Computed values

Q: What does r2SCAN+D3(BJ) give for C<sub>10</sub>H<sub>20</sub>MgO<sub>12</sub> (P-1) (under 0.5 GPa)?
A: The longest distance from H to its first shell of neighbours is 1.095 Å and the change in volume is -2.269 %.

Task: estimate the r2SCAN+D3(BJ) result for C9H5N (P-1) (at 2 GPa).
Answer: longest distance from H to its first shell of neighbours 1.083 Å and change in volume -12.30 %

Task: estimate the HSE06+D3 result for C<sub>30</sub>H<sub>12</sub>O<sub>4</sub> (P-1) (under 2 GPa).
Answer: longest distance from H to its first shell of neighbours 1.082 Å and change in volume -10.18 %

Q: What does r2SCAN+D3(BJ) give for C<sub>10</sub>H<sub>10</sub>Cl<sub>4</sub>N<sub>2</sub>Pt (C2/m) (under 3 GPa)?
A: The longest distance from H to its first shell of neighbours is 1.080 Å and the change in volume is -10.31 %.

Q: What does r2SCAN+D3(BJ) give for C<sub>6</sub>H<sub>2</sub>Cl<sub>2</sub>O<sub>4</sub> (P2<sub>1</sub>/c) (under 6 GPa)?
A: The longest distance from H to its first shell of neighbours is 1.002 Å and the change in volume is -17.25 %.

Q: What does r2SCAN+D3(BJ) give for C<sub>20</sub>H<sub>10</sub>N<sub>2</sub> (P-1) (under 1.5 GPa)?
A: The longest distance from H to its first shell of neighbours is 1.084 Å and the change in volume is -8.269 %.

Task: estimate the HSE06+D3 result for C8H6S2 (P21/c) (+0.75% uniaxial strain along [001]).
Answer: longest distance from H to its first shell of neighbours 1.082 Å and mean transverse strain -0.345 %

Q: What does r2SCAN+D3(BJ) give for C2H4N4 (P21/c) (at 1 GPa)?
A: The longest distance from H to its first shell of neighbours is 1.040 Å and the change in volume is -5.152 %.

Task: estimate the HSE06+D3 result for C<sub>16</sub>H<sub>11</sub>N<sub>3</sub> (P-1) (under 2 GPa).
Answer: longest distance from H to its first shell of neighbours 1.083 Å and change in volume -11.56 %

Task: estimate the HSE06+D3 result for C16H11BrO (P21/c) (at 1 GPa).
Answer: longest distance from H to its first shell of neighbours 1.095 Å and change in volume -7.342 %

Task: estimate the r2SCAN+D3(BJ) result for C<sub>6</sub>H<sub>6</sub>O<sub>4</sub> (P2<sub>1</sub>) (under 2 GPa).
Answer: longest distance from H to its first shell of neighbours 1.092 Å and change in volume -10.13 %

Q: What does HSE06+D3 give for C<sub>8</sub>H<sub>16</sub>N<sub>2</sub>O<sub>8</sub>S<sub>2</sub> (P-1) (under 4.5 GPa)?
A: The longest distance from H to its first shell of neighbours is 1.334 Å and the change in volume is -13.16 %.

Q: What does r2SCAN+D3(BJ) give for C<sub>17</sub>H<sub>22</sub>B<sub>10</sub> (P-1) (under 2 GPa)?
A: The longest distance from H to its first shell of neighbours is 1.183 Å and the change in volume is -10.62 %.

Q: What does r2SCAN+D3(BJ) give for C14H14N4O6 (P-1) (at 1.5 GPa)?
A: The longest distance from H to its first shell of neighbours is 1.107 Å and the change in volume is -6.420 %.

Q: What does HSE06+D3 give for C3H7PO2 (P-1) (at 1 GPa)?
A: The longest distance from H to its first shell of neighbours is 1.409 Å and the change in volume is -9.542 %.

Task: estimate the r2SCAN+D3(BJ) result for C<sub>4</sub>H<sub>7</sub>BrINS<sub>2</sub> (Cc) (under 3 GPa).
Answer: longest distance from H to its first shell of neighbours 1.095 Å and change in volume -13.43 %

Q: What does r2SCAN+D3(BJ) give for C<sub>3</sub>H<sub>3</sub>IO<sub>2</sub> (Cmce)?
A: The longest distance from H to its first shell of neighbours is 1.083 Å.

Q: What does r2SCAN+D3(BJ) give for C<sub>14</sub>H<sub>10</sub>N<sub>4</sub>S<sub>4</sub> (C2/m) ([001] axis strained uniaxially by -2.4%)?
A: The longest distance from H to its first shell of neighbours is 1.082 Å and the mean transverse strain is 0.544 %.

Q: What does rVV10 give for C<sub>52</sub>H<sub>46</sub>O<sub>4</sub> (P-1) (under 3 GPa)?
A: The longest distance from H to its first shell of neighbours is 1.105 Å and the change in volume is -12.27 %.

Q: What does r2SCAN+D3(BJ) give for C<sub>4</sub>H<sub>20</sub>Cl<sub>6</sub>Ir<sub>2</sub>O<sub>6</sub> (P-1) ((001)-plane biaxial strain: -0.8%)?
A: The longest distance from H to its first shell of neighbours is 1.090 Å and the strain normal to the (001) plane is 0.730 %.

Q: What does r2SCAN+D3(BJ) give for C8H18N4O6 (P21/c) (at 1 GPa)?
A: The longest distance from H to its first shell of neighbours is 1.092 Å and the change in volume is -5.519 %.

Q: What does HSE06+D3 give for C9H8BrNO2 (P-1)?
A: The longest distance from H to its first shell of neighbours is 1.093 Å.

Task: estimate the r2SCAN+D3(BJ) result for C<sub>12</sub>H<sub>12</sub>S<sub>4</sub> (P2<sub>1</sub>/c) (under 2 GPa).
Answer: longest distance from H to its first shell of neighbours 1.094 Å and change in volume -9.526 %

Q: What does r2SCAN+D3(BJ) give for C<sub>10</sub>H<sub>4</sub>N<sub>2</sub>S<sub>2</sub> (P-1)?
A: The longest distance from H to its first shell of neighbours is 1.082 Å.